{"formula": "reaction Rh(C2H4)2(Cp)* → Rh(cyclo[CCHCHCHCH])(C2H4)2* + H* on Rh(111)", "xc": "harmonic transition-state theory on optB88-vdW//rev-vdW-DF2", "remark": "the same calculation in rev-vdW-DF2 missed its lab check on barriers", "log10 of the forward rate coefficient in s⁻¹ at 200 °C": 7.7, "log10 of the forward rate coefficient in s⁻¹ at 300 °C": 8.7, "log10 of the forward rate coefficient in s⁻¹ at 400 °C": 9.3, "log10 of the site-normalized backward rate constant in s⁻¹ at unit coverages, 300 °C": -6.3, "log10 of the reaction probability per incident gas molecule at 300 °C": 0.0}
{"formula": "*RuF5 + *Al → *RuF4 + *AlF on Ru(0001)", "xc": "harmonic transition-state theory on rev-vdW-DF2", "remark": "this method missed its lab check on barriers; further bonds break past the saddle", "common logarithm of the rate constant of the forward reaction in s⁻¹ per site, at 200 °C and unit coverages": 11.7, "common logarithm of the rate constant of the forward reaction in s⁻¹ per site, at 300 °C and unit coverages": 11.8, "common logarithm of the rate constant of the forward reaction in s⁻¹ per site, at 400 °C and unit coverages": 12.0, "log10 of the site-normalized backward rate constant in s⁻¹ at unit coverages, 300 °C": -6.8}
{"formula": "the reaction cyclo[C(CHCH)CCHCHCH]* + O* → cyclo[C(CCH)CCHCHCH]* + OH* on Ir(211)", "xc": "harmonic transition-state theory on r2SCAN+rVV10//rev-vdW-DF2", "remark": "the same calculation in rev-vdW-DF2 missed its lab check on barriers", "common logarithm of the rate constant of the forward reaction in s⁻¹ per site, at 200 °C and unit coverages": -10.7, "common logarithm of the rate constant of the forward reaction in s⁻¹ per site, at 300 °C and unit coverages": -6.4, "common logarithm of the rate constant of the forward reaction in s⁻¹ per site, at 400 °C and unit coverages": -3.4, "log10 of the site-normalized backward rate constant in s⁻¹ at unit coverages, 300 °C": -8.2}
{"formula": "*SiClCH3 → *CH3 + *SiCl on the Si-terminated (10-12) facet of NbSi2", "xc": "harmonic transition-state theory on RPBE//rev-vdW-DF2", "remark": "the surface itself rearranges", "log10 of the forward rate coefficient in s⁻¹ at 200 °C": 0.0, "log10 of the forward rate coefficient in s⁻¹ at 300 °C": 2.1, "log10 of the forward rate coefficient in s⁻¹ at 400 °C": 3.6, "log10 of the site-normalized backward rate constant in s⁻¹ at unit coverages, 300 °C": -0.4}
{"formula": "the reaction CH2CHCH2* → CH2CHCH* + H* on Si-terminated CoSi2(111)", "xc": "harmonic transition-state theory on r2SCAN+rVV10//rev-vdW-DF2", "remark": "the same calculation in rev-vdW-DF2 missed its lab check on barriers; the barrier may be too low, as DFT didn't follow the whole path", "log10 of the forward rate coefficient in s⁻¹ at 200 °C": 4.2, "log10 of the forward rate coefficient in s⁻¹ at 300 °C": 6.0, "log10 of the forward rate coefficient in s⁻¹ at 400 °C": 7.2, "log10 of the site-normalized backward rate constant in s⁻¹ at unit coverages, 300 °C": 4.4}
{"formula": "reaction SiN(CH3)2* → N(CH3)2* + Si* on Si-terminated hexagonal MoSi2(10-11)", "xc": "harmonic transition-state theory on rev-vdW-DF2", "remark": "this method missed its lab check on barriers", "log10 of the forward rate coefficient in s⁻¹ at 200 °C": 3.7, "log10 of the forward rate coefficient in s⁻¹ at 300 °C": 5.2, "log10 of the forward rate coefficient in s⁻¹ at 400 °C": 6.2, "log10 of the site-normalized backward rate constant in s⁻¹ at unit coverages, 300 °C": 6.2}
{"formula": "reaction Cu(iPr-amd)* → Cu* + iPr-amd* on Cu(111)", "case": "iPr-amd: N,N'-diisopropylacetamidinate", "xc": "harmonic transition-state theory on RPBE//rev-vdW-DF2", "log10 of the forward rate coefficient in s⁻¹ at 200 °C": 4.5, "log10 of the forward rate coefficient in s⁻¹ at 300 °C": 5.8, "log10 of the forward rate coefficient in s⁻¹ at 400 °C": 6.8, "log10 of the site-normalized backward rate constant in s⁻¹ at unit coverages, 300 °C": 8.8, "log10 of the reaction probability per incident gas molecule at 300 °C": -3.9}
{"formula": "elementary step *NH3 + *F → *NH2 + *HF on the Si-terminated RhSi(011) surface (MnP structure, b < a < c)", "xc": "harmonic transition-state theory on r2SCAN+rVV10//rev-vdW-DF2", "remark": "the same calculation in rev-vdW-DF2 missed its lab check on barriers; the saddle is mainly another motion than the bond's breaking", "common logarithm of the rate constant of the forward reaction in s⁻¹ per site, at 200 °C and unit coverages": -3.2, "common logarithm of the rate constant of the forward reaction in s⁻¹ per site, at 300 °C and unit coverages": -0.5, "common logarithm of the rate constant of the forward reaction in s⁻¹ per site, at 400 °C and unit coverages": 1.4, "log10 of the site-normalized backward rate constant in s⁻¹ at unit coverages, 300 °C": 12.0}